Calculated properties

N₂H₄(ads) → NH₂NH(ads) + H(ads) on Ir(111) at a NH precoverage of 3.9 nm⁻², supercell area of 1.03 nm²; r2SCAN+rVV10//rev-vdW-DF2 (remark: not checked against measurements; the layer has a lower arrangement that the search missed; the search may have missed a lower arrangement of the layer); ΔEr (each adsorbed species calculated separately): -0.03 eV
cyclo[CCCHCHCHCH]* → cyclo[CCCCHCHCH]* + H* on the Al-terminated (100) surface of RuAl; optB88-vdW//rev-vdW-DF2 (remark: not checked against measurements); ΔEr (each adsorbed species calculated separately): 0.69 eV
MoF₆(ads) → MoF₅(ads) + F(ads) on Mo(110) at a F precoverage of 7.1 nm⁻², supercell area of 1.12 nm²; rev-vdW-DF2 (remark: this method puts whole depositions too far uphill; the layer rearranges into a higher form than its reference, and a lower one may exist; an adsorbed state may be short-lived; it may split as it lands); ΔEr (each adsorbed species calculated separately): -1.63 eV
the reaction Al(CH3)* → Al* + CH3* on Al/Ni-terminated NiAl(110) precovered with 12.8 Al per nm², 0.94 nm² cell; optB88-vdW//rev-vdW-DF2 (remark: this method puts whole depositions too far uphill; the surface itself rearranges); ΔEr (each adsorbed species calculated separately): 0.32 eV
elementary step CH₂NH* + * → CH₂N* + H* on tetragonal MoSi₂(112) with Si termination; optB88-vdW//rev-vdW-DF2 (remark: not checked against measurements); ΔEr (each adsorbed species calculated separately): -0.22 eV
loss of one H atom from adsorbed SiH₂CH₃ to the Ni/Si-terminated NiSi(111) surface, leaving SiHCH₃* and H*; RPBE//rev-vdW-DF2 (remark: not checked against measurements); ΔEr (each adsorbed species calculated separately): -0.43 eV
Si(100)-(2×1) surface with every surface dimer terminated by one Br per atom, etch step (*Si)2(*SiBr)SiBr → the surface without it + SiBr2(g) (SiBr2 leaving, with its neighbour's Br), 1.18 nm² supercell; r2SCAN+rVV10 (remark: this method missed its lab check on desorption; for the first to leave a perfect terrace; other bonds change too); reaction energy including product desorption: 5.60 eV
loss of one H atom from adsorbed AlH(CH₃) to the Al/Co-terminated CoAl(110) surface, leaving Al(CH₃)* and H*; optB88-vdW//rev-vdW-DF2 (remark: this method puts whole depositions too far uphill); ΔEr (each adsorbed species calculated separately): -0.10 eV
the reaction Ru(EtCp)* + O* → Ru(cyclo[C(CHCH3)CHCHCHCH])* + OH* on Ru(10-11); optB88-vdW//rev-vdW-DF2 (remark: this method puts whole depositions too far uphill); ΔEr (each adsorbed species calculated separately): 0.26 eV
amorphous Al2O3 with 7.2 F per nm², reaction F* + MoOCl4 → MoOFCl4* (bound by one of its O in the place of that F), 1.11 nm² cell; r2SCAN+rVV10 (remark: not checked against measurements; one patch of a glass that a learned potential made; the slab has a lower form); final-state energy with products adsorbed, relative to reactants at infinite separation: -0.70 eV
hydrogen-free silicon oxycarbide glass with 9 atomic percent carbon (simulated as Si₄₂C₁₀O₆₄), reaction Si-C + NH3 → Si-NH2 + H-C of one molecule with one Si-C bond, minimum over the sampled bonds of this type; r2SCAN+rVV10 (remark: this method missed its lab check on reaction energies; the glass is a bond-switching model); energy of the product minus that of the free molecule plus the empty glass: -2.02 eV
surface reaction CH₃OH(ads) + Cl(ads) → CH₃O(ads) + HCl(ads) on Rh(111) bearing 6.0 preadsorbed Cl per nm², supercell area of 1.01 nm²; r2SCAN+rVV10//rev-vdW-DF2 (remark: not checked against measurements; the slab's lower magnetic state isn't used); ΔEr (each adsorbed species calculated separately): 1.19 eV
a-SiCN:H with 39 at.% H (modeled as Si₃₆N₂₂C₂₈H₅₄), reaction Si-N + HBr → Si-Br + H-N of one molecule with one Si-N bond, minimum over the sampled bonds of this type; r2SCAN+rVV10 (remark: this method missed its lab check on reaction energies; the glass is a bond-switching model); energy of the product minus that of the free molecule plus the empty glass: -1.67 eV
the reaction H2O* + I* → HI* + OH* on Al-terminated Al3Ta(110); rev-vdW-DF2 (remark: not checked against measurements); ΔEr (each adsorbed species calculated separately): 0.53 eV
amorphous Si₃N₄ surface with 4.3 NH₂ nm⁻² and 4.3 NH nm⁻², reaction [CHO2]* + MoO2Cl2 → Cl* + [CHO2]MoO2Cl at a full inhibitor layer of HCOOH (bound by HCOOH + NH2* → CHO2* + NH3; 4.3 per nm²), surface cell area 1.16 nm²; rev-vdW-DF2//r2SCAN+rVV10 (remark: not checked against measurements; its edge-sharing tetrahedra may be unusually reactive; one patch of a glass that a learned potential made; the slab has a lower form); E(separated products) − E(separated reactants): 0.39 eV
the reaction SiFI3* → SiFI2* + I* on Si-terminated TaSi2(10-12); optB88-vdW//rev-vdW-DF2 (remark: not checked against measurements; the surface itself rearranges); ΔEr (each adsorbed species calculated separately): -1.51 eV
amorphous SiO₂ with 4.1 OH/nm², reaction O-SiH2(NEt2)* → O-SiH3* + EtN=CHMe (β-hydride elimination; following O-H* + SiH2(NEt2)2 → O-SiH2(NEt2)* + HNEt2; the grafted Si is bonded to one O of the surface), 1.45 nm² supercell; rev-vdW-DF2//r2SCAN+rVV10 (remark: not checked against measurements; one patch of a glass that a learned potential made); ΔE_rxn (separated products): 2.06 eV; energy change of reaction up to the adsorbed products: 1.22 eV; energy needed to release the adsorbed product into the gas phase: 0.83 eV
otherwise H-saturated Ge(001)(2×1), reaction Br* + H* → HBr(g) (recombinative desorption) at the two atoms of one dimer (Ge-Br and Ge-H), 2.56 nm² supercell; rev-vdW-DF2//r2SCAN+rVV10 (remark: not checked against measurements); ΔE_rxn (separated products): 1.89 eV; energy change of reaction up to the adsorbed products: 1.57 eV; energy needed to release the adsorbed product into the gas phase: 0.33 eV
clean W(110), reaction Ru(cymene)(chd) → RuC16H20* + H* + H* (in which further bonds part too; Ru(cymene)(chd) = (1,3-cyclohexadiene)(p-cymene)ruthenium), surface cell area 1.13 nm²; optB88-vdW//r2SCAN+rVV10 (remark: not checked against measurements; other bonds change too); reaction energy to the adsorbed products relative to the separated reactants (annealed surface): -6.17 eV
conversion of adsorbed WCl₆ and adsorbed SiCl₃ into adsorbed WCl₅ and adsorbed SiCl₄ on Si-terminated tetragonal WSi₂(112); optB88-vdW//rev-vdW-DF2 (remark: this method puts whole depositions too far uphill); ΔEr (each adsorbed species calculated separately): 0.06 eV
bare WC(0001), ending in W, reaction Hf(NMe2)4 → Hf(NMe2)3* + NMe2* (Hf(NMe2)4 = tetrakis(dimethylamido)hafnium), 0.88 nm² cell; rev-vdW-DF2//r2SCAN+rVV10 (remark: not checked against measurements); final-state energy with products adsorbed, relative to reactants at infinite separation: -2.92 eV
unpassivated clean AlAs(110) surface, reaction N (adatom) + As (top layer) → N (top layer) + As (adatom) (an adatom's exchange into the top layer), 1.36 nm² supercell; HSE06-D3(BJ)//r2SCAN+rVV10 (remark: not checked against measurements); reaction energy ΔE: -1.07 eV; energy of reaction to the product, lowest-energy site found: -1.34 eV
amorphous InGaZnO₄ with 6.9 OH/nm², reaction O-Hf(NMe2)3* + H2O → O-Hf(NMe2)2(OH)* + HNMe2 (co-reactant's ligand exchange; following O-H* + Hf(NMe2)4 → O-Hf(NMe2)3* + HNMe2; the grafted Hf is bonded to one O and one OH of the surface), 1.16 nm² supercell; RPBE//r2SCAN+rVV10 (remark: not checked against measurements; one patch of a glass that a learned potential made; other bonds change too); E(separated products) − E(separated reactants): -1.10 eV; reaction energy to the adsorbed product state, referenced to the separated reactants, before desorption: -0.81 eV; energy needed to release the adsorbed product into the gas phase: -0.29 eV
amorphous HfO2 with 6.7 OH per nm², reaction O-H* + Hf(MeCp)2Me(OMe) → O-Hf(MeCp)2Me* + MeOH (Hf(MeCp)2Me(OMe) = methoxo(methyl)bis(methylcyclopentadienyl)hafnium) at a full inhibitor layer of butylphosphonic acid (bound by BuPO3H2 + OH* → PC4H10O3* + H2O; 3.3 per nm²), less one molecule per cell,, 1.19 nm² cell; r2SCAN+rVV10 (remark: not checked against measurements; a product has no bond to the surface, and might desorb; one patch of a glass that a learned potential made); final-state energy with products adsorbed, relative to reactants at infinite separation: -0.40 eV; E(separated products) − E(separated reactants): 0.21 eV